Within HSE06, Mg₈N₆Zn [P6₃/mcm] is found to have a ΔH_f of -0.7 eV per atom.
Within r²SCAN, W3Be4C5 [P-6m2] is found to have a ΔH_f of -0.2 eV per atom.
Within PBEsol, AcMg2In [Fm-3m] is found to have a ΔH_f of -0.1 eV per atom.
Within r²SCAN, F₅HfOY [Pmc2₁] is found to have a ΔH_f of -4.1 eV per atom.